compound & system & functional & remark & ¹⁷O quadrupole coupling C_Q (eQV_zz/h) [MHz] & quadrupolar asymmetry \\
\hline
a-InGaZnO$_{4}$ (low density, 5.53 g/cc) & O atom (bonded to 1 Ga and 3 Zn; 3.06 Å from the defect) at interstitial H (charge +1; as a hydroxyl; nearest metals In at 2.5 Å, Zn at 2.6 Å, Zn at 2.8 Å, Ga at 2.9 Å and Zn at 3.2 Å) & r²SCAN & such values missed their lab check; a learned potential made the glass & -2.85 & 0.67 \\